LiMoO2(AsO4) in Pna21; DFT-HSE06; calculated bandgap: 4.4 eV
Li5AlF8 in P63mc, #186; DFT-r2SCAN; calculated bandgap: 8.9 eV